Within SOGGA11, cubic NaAg$_3$HfS$_4$ (P-43m) is found to have an enthalpy of formation of -0.83 eV/atom.
hexagonal Hg$_2$NBr (P6$_3$/mmc) was studied in DSH+SOC, where its theoretical electronic band gap equals 2.70 eV.
hexagonal BBr$_3$ (P6$_3$/m) (at 8 GPa) was studied in HSE06+D3, where its theoretical minimum vertical band gap equals 4.212 eV, its arithmetic mean of the Voigt and Reuss shear moduli equals 20.83 GPa, its Hill Young's modulus E$_H$ equals 53.92 GPa, its C11 equals 88.21 GPa, its C12 equals 26.97 GPa and its C13 equals 25.09 GPa.
orthorhombic MgCd$_3$O$_4$ (Pmmm) ((001)-plane biaxial strain: -1.5%) was studied in MN15-L, where its theoretical electronic band gap equals 0.33 eV.
Ti5Ni6Cu (Immm) was studied in DFT (PBEsol), where its lowest zone-center optical phonon frequency (negative if imaginary) equals -80.25 1/cm.
Within DFT (r2SCAN), MoCo4Al5 (P4/mmm) (-1.2% biaxial strain in the (001) plane) is found to have a unit cell dimension a of 2.786 Å, a c of 15.44 Å, a crystallographic density D$_x$ of 6.468 g cm⁻³, a nearest-neighbor distance averaged over all atoms of 2.467 Å, a min. Co–1NN distance of 2.425 Å and a maximum distance from Co to its first-shell neighbors of 2.446 Å.
trigonal CaInAlF$_6$ (P312) was studied in hybrid DFT (HSE06), where its theoretical electronic band gap equals 5.08 eV.
Within MACE-MPA-0 (machine-learned potential), hexagonal CsNbCl$_3$ (P6$_3$/mmc) (remark: doubtful: it relaxed to a cell whose proportions differ from the given one's by over 8%) is found to have an enthalpy of formation of -1.43 eV/atom.